Simulation summary

r2SCAN meta-GGA predicts that CaIn2HfO6 (R3) has an average atomic basin volume of calcium from Bader analysis of 11.6 Å^3, an average atomic basin volume of indium from Bader analysis of 12.2 Å^3, an average atomic basin volume of hafnium from Bader analysis of 10.3 Å^3 and an average atomic basin volume of oxygen from Bader analysis of 14.1 Å^3.
r2SCAN meta-GGA predicts that intermetallic CaNi5 (P6/mmm, No. 191) has an average atomic basin volume of calcium from Bader analysis of 12.2 Å^3 and an average atomic basin volume of nickel from Bader analysis of 13.6 Å^3.
r²SCAN+U gives the chromium niobium oxide Cr3Nb6O11 (P-3m1, No. 164) an average atomic basin volume of chromium from Bader analysis of 10.8 Å^3, an average atomic basin volume of niobium from Bader analysis of 12.1 Å^3 and an average atomic basin volume of oxygen from Bader analysis of 12.4 Å^3.
r2SCAN meta-GGA predicts that intermetallic SrMg5Au2 (Immm, No. 71) has an average atomic basin volume of strontium from Bader analysis of 21.9 Å^3, an average atomic basin volume of magnesium from Bader analysis of 12.0 Å^3 and an average atomic basin volume of gold from Bader analysis of 53.8 Å^3.
r²SCAN+rVV10 gives C6H16Cl2CuN8O2S2 (P2_1/c, No. 14) an average atomic basin volume of copper from Bader analysis of 11.1 Å^3, an average atomic basin volume of carbon from Bader analysis of 7.8 Å^3, an average atomic basin volume of oxygen from Bader analysis of 19.8 Å^3, an average atomic basin volume of nitrogen from Bader analysis of 12.0 Å^3, an average atomic basin volume of hydrogen from Bader analysis of 3.8 Å^3 and an average atomic basin volume of sulfur from Bader analysis of 28.0 Å^3.
r2SCAN meta-GGA predicts that K2NaLuF6 (Fm-3m) has an average atomic basin volume of potassium from Bader analysis of 20.8 Å^3, an average atomic basin volume of sodium from Bader analysis of 7.3 Å^3, an average atomic basin volume of lutetium from Bader analysis of 11.4 Å^3 and an average atomic basin volume of fluorine from Bader analysis of 16.9 Å^3.
r2SCAN meta-GGA gives intermetallic CaZn7Al5 (Imm2, No. 44) an average atomic basin volume of calcium from Bader analysis of 14.0 Å^3, an average atomic basin volume of zinc from Bader analysis of 18.6 Å^3 and an average atomic basin volume of aluminum from Bader analysis of 14.1 Å^3.
r2SCAN meta-GGA predicts that intermetallic Sc6Ru5Cu (Immm, No. 71) has an average atomic basin volume of scandium from Bader analysis of 10.2 Å^3, an average atomic basin volume of ruthenium from Bader analysis of 23.2 Å^3 and an average atomic basin volume of copper from Bader analysis of 19.0 Å^3.